Calculated properties

| formula | case | method | remark | result |
|---|---|---|---|---|
| thermal ALD Rh on Rh(111), pulse sequence [RhCl(PF3)2]2 → O2 → NH3 | doses: 10 Pa for 2 s then 100 Pa for 10 s then 100 Pa for 10 s, with 5 s purges | a mean-field microkinetic model on r2SCAN+rVV10//rev-vdW-DF2 (worse than guessing on published processes) | this model missed its lab check; the slab's lower magnetic state isn't used | lowest temperature of the ALD window (scanned from 50 to 400 °C) 300 °C; highest temperature of the ALD window (scanned from 50 to 400 °C) 400 °C |
| Ru growth on Ru(10-15) by thermal ALD with alternating pulses of Ru(acac)2(CO)2 and O2 | doses: 10 Pa for 2 s then 100 Pa for 10 s, with 5 s purges, acac: acetylacetonate | a mean-field microkinetic model on optB88-vdW//rev-vdW-DF2 (worse than guessing on published processes) | this model missed its lab check; every site acts as a step edge in the model; the precursor already loosens a ligand as it lands; the model has no sink for the precursor's carbon, so any that stays limits growth; saturation is unsure, as dense layers rebuild the surface | lowest temperature of the ALD window (scanned from 50 to 400 °C) 225 °C |